First-principles data

| crystal | symmetry | case | functional | result |
|---|---|---|---|---|
| tetragonal Hg3CdS4 | I-42m, tetragonal | - | derived from HSE06, and from the study of doping limits (r2SCAN+rVV10, against HSE06's band edges) | separation of the n-type and p-type Fermi-level pinning energies 1.67 eV |
| orthorhombic HfAs | Cmcm, orthorhombic | (010) surface plane | r²SCAN | electron work function 4.45 eV |
| rhombohedral YBiO3 | R3c, rhombohedral | missing O atom | the study of a defect (r2SCAN, against HSE06's band edges) | energy to form one oxygen vacancy in the most reducing (O-poor) limit, with the Fermi level at the centre of the band gap 1.70 eV |
| monoclinic InSbTe4 | C2/m, monoclinic | - | r2SCAN+rVV10 | calculated band gap 0.00 eV |